GdCu₁₈In₉Ga₈O₃₆ (space group P3̄m1, No. 164) by r²SCAN => hole effective mass in the heaviest direction 10.1 mₑ, vertical energy spacing from the valence band edge to the next band below 0.00 eV, minimum energy spacing between the highest and second-highest valence bands near the band edge 0.00 eV, depth of the highest opposite-spin valence state below the valence band maximum 0.01 eV
Sr₃C₄Te (space group C2/m, No. 12) by r²SCAN (remark: or more) => hole effective mass in the heaviest direction 50 mₑ